Calculated properties

Compound  Space group  measured  Theory  Remark  Formation energy [eV/atom]
cadmium nitride (Cd$_{3}$N$_{2}$)  R$\bar{3}$c  Cd3N2 (Sc2O3 type, Ia-3): formation enthalpy 38.6 kcal/mol (298 K)  TPSS  doubtful: it includes the strain energy of another functional's geometry  0.6
rubidium bismuth indium chloride (RbBiIn$_{2}$Cl$_{6}$)  R3  -  DFT (PBEsol)  -  -1.1
Rh-Cu-Al compound RhCu$_{2}$Al  F$\bar{4}$3m  -  hybrid DFT (HSE06)  -  -0.5
Mg-Y-Al-Sn compound MgYAlSn$_{2}$  P3m1  -  r2SCAN+SOC  -  -0.4
Nb-Ni-In compound NbNi$_{2}$In  P4/mmm  -  hybrid DFT (HSE06)  doubtful: it includes the strain energy of another functional's geometry  -0.2
Sc-Zr-Pt compound Sc$_{2}$ZrPt$_{3}$  Immm  -  SOGGA11  -  -1.2
sodium calcium mercury antimonide (NaCaHgSb)  F$\bar{4}$3m  -  PBEsol+D3  -  -0.7
LaInSeS  Pm  -  TM  -  -1.5